When an ultrathin sheet of InSbSSe<sub>2</sub> in P3m1 (1-layer) is calculated with HLE17 (remark: doubtful), the ionization energy is 6.9 eV.